Simulation summary

diamond cubic Si, Al-Al pair (Al(Si)–Al(Si)), charge -1, spin 1/2, about D3d symmetry, nucleus: Si with 4 Si at 2.36 Å, 4.37 Å from the atom with the most spin, mean of 6 alike | DD-PBE0 on HSE06 geometries (remark: the isotropic part lacks core polarization) | Si-29 contact hyperfine constant 1.38 MHz | anisotropic ²⁹Si hyperfine constant b (A∥ = a + 2b) -0.19 MHz
4H-SiC, vacancy-C pair (V(Si)–C(Si)), 4H polytype, charge -1, spin 3/2, on the hexagonal site of Si and the quasi-cubic site of Si, about Cs symmetry, nucleus: Si with 4 C at 1.84 to 1.93 Å, 3.52 Å from the atom with the most spin, mean of 2 alike | HSE06 (remark: the isotropic part lacks core polarization) | Si-29 contact hyperfine constant 8.74 MHz | anisotropic ²⁹Si hyperfine constant b (A∥ = a + 2b) -0.31 MHz